With B2GP-PLYP-D3(BJ)//ωB97X-D3(BJ), we obtain for the reaction Pt(PF3)4(g) + e⁻ → Pt(PF3)3(g) + PF3⁺(g) + 2e⁻ (remark: not checked against measurements) a thermochemical threshold energy at 0 K of 12.66 eV.
With PBE0-D3(BJ)//ωB97X-D3(BJ), we obtain for the reaction FeBr2(CO)(g) + e⁻ → FeBr2(g) + CO⁺(g) + 2e⁻ (remark: not checked against measurements) a thermochemical threshold energy at 0 K of 14.58 eV.
With CCSD(T)//ωB97X-D3(BJ), we obtain for Cl⁻ formation from gaseous InCl3(AsH3) by electron-induced ion-pair dissociation, leaving InCl2(AsH3)⁺ (remark: not checked against measurements) a thermochemical threshold energy at 0 K of 7.39 eV.
With PBE0-D3(BJ)//ωB97X-D3(BJ), we obtain for Cl⁻ formation from gaseous GaCl(OH)2 by electron-induced ion-pair dissociation, leaving Ga(OH)2⁺ (remark: not checked against measurements) a thermochemical threshold energy at 0 K of 8.50 eV.
Calculations on the gas-phase dissociative ionization e⁻ + BiF5 → BiF4⁺ + F + 2 e⁻ with PBE0-D3(BJ)//ωB97X-D3(BJ) (remark: not checked against measurements) yield a thermochemical threshold energy at 0 K of 13.72 eV.
Calculations on e + LaH2(OH) → H + LaH(OH)+ + 2e (dissociative ionization, gas phase) with r2SCAN-D4//ωB97X-D3(BJ) (remark: not checked against measurements) yield a thermochemical threshold energy at 0 K of 8.04 eV.
Calculations on the gas-phase ion-pair formation e⁻ + Al(CH2tBu)Cl2 → AlCl2⁻ + CH2tBu⁺ (rearranged) + e⁻ with r2SCAN-D4//ωB97X-D3(BJ) (remark: not checked against measurements) yield a thermochemical threshold energy at 0 K of 7.52 eV.
With ωB97M-V//ωB97X-D3(BJ), we obtain for the gas-phase dissociative electron attachment e⁻ + TeH(NEtMe) → Te(NEtMe)⁻ + H (remark: not checked against measurements) a thermochemical threshold energy at 0 K of 0.87 eV.
With r2SCAN-D4//ωB97X-D3(BJ), we obtain for dissociative electron attachment to gas-phase Nb(SiH3)Cl4 producing NbCl4⁻ and SiH3 (remark: not checked against measurements) a thermochemical threshold energy at 0 K of -1.05 eV.
With r2SCAN-D4//ωB97X-D3(BJ), we obtain for the gas-phase dissociative ionization e⁻ + C6H5F → C6H4F (SMILES Fc1[c]cccc1) + H⁺ + 2 e⁻ (parent molecule: fluorobenzene) a thermochemical threshold energy at 0 K of 18.29 eV.
With r2SCAN-D4//ωB97X-D3(BJ), we obtain for dissociative electron capture by gaseous V(O)H2 to give V(O)H + H⁻ (remark: not checked against measurements) a thermochemical threshold energy at 0 K of 1.90 eV.
With PBE0-D3(BJ)//ωB97X-D3(BJ), we obtain for e + InCl2I → I + InCl2+ + 2e (dissociative ionization, gas phase) (remark: not checked against measurements) a thermochemical threshold energy at 0 K of 10.74 eV.